Simulation summary

## Al2PAs in R-3m, neutral As-on-P antisite, 32-atom cell, from the pure elements
PET-OMAD-S (machine-learned potential) results
formation energy: 0.34 eV

## orthorhombic BaMg2Te3 in Immm, #71
HSE06 hybrid DFT results
volume: 33.1 Å³ per atom

## tetragonal AsCu4Ge3La2 in P4mm, #99
DFT (PBEsol) results
density of states within about 0.4 eV of the Fermi level: 0.250 states/eV per atom

## L12 Fe3Pt in Pm-3m, In substituting for Fe, 1 in 24
r2SCAN meta-GGA results
remark: doubtful: the cells may differ in a second way, such as a distortion that only some of them made, so their differences needn't come from the stated change
density of states within about 0.4 eV of the Fermi level: 0.702 states/eV per atom
spin polarisation near the Fermi level: -69.75 %
net spin moment of the cell: 71.04 μB
largest spin moment on one atom: 3.264 μB

## rhombohedral SbSe3Si in R-3, #148, 2D sheet, 2-layer slab
HSE06+D3 results
calculated band gap: 1.45 eV

## V3Ru in Cmcm, (001) surface, 6.3 Å film
WC results
remark: doubtful: it includes the strain energy of another functional's geometry
surface energy: 3.26 J/m²

## cubic Co3NPd in Pm-3m, #221, neutral point defect V_Pd, simulation box of 40 atoms
HSE06 hybrid DFT results
density of states within about 0.4 eV of the Fermi level: 0.167 states/eV per atom
spin polarisation near the Fermi level: -68.66 %
net spin moment of the cell: 47.88 μB
largest spin moment on one atom: 2.025 μB

## tetragonal GaRu4Y5 in P4/mmm, #123
mTASK results
density of states within about 0.4 eV of the Fermi level: 0.548 states/eV per atom

## CsRbHCl in R3m
HSE06 hybrid DFT results
calculated band gap: 4.23 eV

## orthorhombic Ag2Ca in Imma, #74, point defect Hf_Ca, 1 of 8 replaced
DFT (PBEsol) results
density of states within about 0.4 eV of the Fermi level: 0.506 states/eV per atom

## Nb3W4Mo4 in C2/m, (100) surface, 14.3 Å film
vdW-DF2 results
density of states within about 0.2 eV of the Fermi level: 0.640 states/eV per atom

## monoclinic NbPtS3Se in Pm, #6, neutral point defect V_Pt, 24-atom simulation cell, with respect to the elemental phases
DFT-LDA results
remark: doubtful: it includes the strain energy of another functional's geometry
formation energy: 1.31 eV